At the TM level, MoCr2C (Cmcm) (remark: doubtful: it includes the strain energy of another functional's geometry) shows a formation energy of -0.10 eV per atom.
At the HSE06+D3(BJ) level, Sr4PdCuZn2 (P-6m2) shows a calculated band gap of 0.00 eV.
According to DFT-LDA, C10H14O4Pt (#2) has a calculated band gap of 2.22 eV.
According to DFT (r2SCAN), Pt2Si3 (P63/mmc) (at 12 GPa) has a density of states within about 0.2 eV of the Fermi level of 0.228 states/eV per atom.